Calculated properties

Compound; Symmetry; Case; lab value; Method; Remark; Result
YAg2Pb2; I4/mmm; -; -; PET-OMAD-S (machine-learned potential); -; "elastic stiffness c44 7.19 GPa; Poisson's ratio (Hill) 0.428; polycrystalline P-wave velocity 2.801 km/s; polycrystalline shear wave velocity 0.992 km/s; Θ_D (elastic) 115.8 K"
cubic Bi2Ge2O7; Fd-3m; [001] axis strained uniaxially by +2.4%; -; HSE06; -; calculated E_gap 3.7 eV
rhombohedral Y4Sr3O9; R3; -; -; MACE-MPA-0 (machine-learned potential); -; lowest Γ-point phonon frequency excluding acoustic modes (imaginary reported as negative) 81.72 cm^-1
rhombohedral BiTiCa2O6; R3; fixed Ca2SnBiO6 cell; -; r²SCAN; -; "average distance from each atom to its closest neighbor 2.099 Å; mean distance between the titanium site and the 6 closest atoms 2.022 Å"
tetragonal FeSn2Te2F2; P-4m2; -; -; HSE06; doubtful: the cell isn't fully relaxed; maximum spin magnetic moment on a single atom 3.535 Bohr magnetons
triclinic Ga2Zn3CdAg2S8; P1; P = 4 GPa; -; LDA; -; directional harmonic mean hole mass ⟨1/m_h*⟩⁻¹ 0.461 m₀
Sr4GeSeBr2; P2/m; -; -; PET-OMAD-S (machine-learned potential); -; bulk modulus 23 GPa
alpha-Ti; -; -; bulk modulus 107.3 GPa (α (hcp), 298 K, derived from measured elastic constants); GGA-PBEsol; -; bulk modulus 119 GPa